DFT results

At the PBE+D3(BJ) level, SnGeSe4 [C2/m] shows a mean atomic volume of 23.8 A^3/atom.